DFT results

| Crystal | Space group | Method | Heat of formation [eV atom⁻¹] |
|---|---|---|---|
| Er3GaS6 | Cmc21 | r2SCAN | -2.01 |